DFT results

melt-quenched amorphous InGaZnO4 (quench rate 3 K/ps), O atom (bonded to 1 In, 1 Ga and 1 Zn; to 1 In, 1 Ga and 2 Zn without the defect; 2.36 Å from the defect) at an O vacancy holding two H (charge 0; as two H on metals; the missing O was bonded to 1 In, 1 Ga and 2 Zn; nearest metals Ga at 1.9 Å, Zn at 2.2 Å, In at 2.4 Å, Zn at 2.5 Å and Ga at 3.5 Å)
functional: r²SCAN
remark: not checked against measurements; a learned potential made the glass; with the core hole its sign may differ
initial-state O 1s binding-energy shift (relative to its element's mean in the defect-free film): -0.70 eV
initial-state O 1s binding-energy shift (relative to the same atom without the defect): 0.21 eV